GGA-PBEsol run on orthorhombic Mg2 O3 Zn1 (space group No. 71), -2.4% (010) biaxial strain, out-of-plane dimension fixed finished: static relative permittivity = 11.8
GGA-PBE run on ScGaN2 (space group P3m1) finished: static relative permittivity = 13.3